Computed values

Crystal; System; Functional; Remark; Passivation reaction energy (negative if exothermic) exchanging atoms with N2 molecules and Si (Fermi level at mid-gap of 4H-SiC) [eV]
Si dangling bond (backed by three C) with N in place of the Si near the interface of nitrided SiO2 on the polar faces of 4H-SiC; interface 1, nitrided SiO2 against the Si face ((0001)) of 4H-SiC, 0.7 Å into the 4H-SiC; r2SCAN meta-GGA; "one site in one model; not checked against measurements"; 3.25